transition-state theory on r2SCAN+rVV10 run on Si0.5Ge0.5(100)-(2×1), with one H on each dimer atom, etch step (*Si)SiF3 + HF(g) + H2O(g) → *SiH + H2O(g) + SiF4(g) (HF breaking the last Si-Si back bond, with H2O as the proton's relay; once the site has reacted with 2 HF), at a site where one Si atom starts bonded to F at 1.58, F at 1.59, F at 1.59, Si at 2.33 Å, 1.22 nm² cell (remark: this method missed its lab check on barriers; one random arrangement of the alloy) finished: log10 of the rate coefficient in s⁻¹ for crossing the activation barrier from the adsorbed state, 25 °C = -9.2, log10 of the rate coefficient in s⁻¹ for crossing the activation barrier from the adsorbed state, 250 °C = -1.0, log10 of the rate coefficient in s⁻¹ for crossing the activation barrier from the adsorbed state, 600 °C = 3.2
transition-state theory on rev-vdW-DF2//r2SCAN+rVV10 run on hydroxylated (101) surface of α-cristobalite SiO2, 4.9 OH nm⁻², all single silanols, reaction O-MoOCl3* + H2S → O-MoOCl2(SH)* + HCl (co-reactant's ligand exchange; following O-H* + MoOCl4 → O-MoOCl3* + HCl; the grafted Mo is bonded to one O of the surface), periodic surface cell, 1.63 nm² (remark: r2SCAN+rVV10 missed its lab check on barriers; the products lie above the transition state) finished: lg(k/s⁻¹), adsorbed state → TS, at 300 °C = 8.5, lg(k/s⁻¹), adsorbed state → TS, at 400 °C = 9.0